We ran HSE06 ΔSCF on r2SCAN+rVV10 geometries on a C atom (in CHO2; bonded to H and 2 O) of reacted HCOOH (split into CHO2 (on Al) and H (on O)) on amorphous Al2O3 surface with OH at an areal density of 7.2 nm⁻² (coverage 0.90 per nm²) (remark: one small patch, and a learned potential made the glass; the surface is metastable, as it has a lower form; other products may be lower; less sure, as electrons probably drifted into a level that the hole pulls down) and found that its C 1s binding energy (referenced to the vacuum level of the adsorbate-free surface, calibrated to one measured line) is 294.50 eV. When the band of the N-H stretch of hydrogen-bonded NH2 bonded to Ga (3 modes per cell) on GaN(0001) with a full mixed monolayer on the first-layer Ga atoms (75% NH2, 25% NH3) (1.0 nm² cell) is calculated with DFT-PBEsol (remark: not checked against measurements; the slab has an unscreened polarization field; rough, from few k-points), the IR intensity per cell summed over both in-plane directions is 1300 km/mol. When a surface Co atom (bonded to 7 Si, and to Si of the adsorbate; 0.6 Å below the adsorbate-free surface's top heavy atom) beside intact adsorbed Si(OEt)4 on bare CoSi2(111), ending in a Si-Co-Si trilayer (coverage 0.91 per nm²) is calculated with r2SCAN+rVV10, the shortest Co–Si bond length is 2.25 Å, the longest Co–Si bond length is 2.34 Å and the r(Co_surf–Si_ads) is 2.33 Å. When a Zn atom (bonded to 4 O at 1.92 to 2.19 Å) in InGaZnO4 quenched into the amorphous state at 270 K ps⁻¹ (defect-free, quenched sample 3) is calculated with r2SCAN with semicore states (remark: such values missed their lab check; a learned potential made the glass), the C_Q(⁶⁷Zn) is 29.4 MHz.